First-principles data

crystal, symmetry, functional, atomic volume [Å3/atom]
Sn2MnZr3Hf3, #189, DFT (r2SCAN), 21.6
PtF3, #148, DFT (r2SCAN), 13.4
La4PdCu3, Pmm2, DFT (r2SCAN), 25.3
PaCe2Li3Se6, #12, DFT (r2SCAN), 25.1
K2TeI6, #14, r2SCAN+rVV10, 41.1
NbBi6O12, #148, DFT (r2SCAN), 15.3
TlPuVCl6, P-31c, r2SCAN+U, 31.2
Au2NiMg4, #166, DFT (r2SCAN), 18.0
Pb3In5, #123, DFT (r2SCAN), 28.2
Au2LaCa, #38, DFT (r2SCAN), 26.5
ZnMg2As2, #72, DFT (r2SCAN), 19.7
AuCdCsTe2, #67, r2SCAN+rVV10, 35.7